Compound  System  Functional  Remark  Isotropic part of the ²⁹Si hyperfine tensor [MHz]  Anisotropic ²⁹Si hyperfine constant b (A∥ = a + 2b) [MHz]
low quartz (SiO₂)  Nᵢ, charge 0, spin 1/2, about C1 symmetry, nucleus: Si with 3 O at 1.60 Å and 1 N at 1.74 Å, 2.56 Å from the atom with the most spin  HSE06  the isotropic part lacks core polarization  20.8  0.75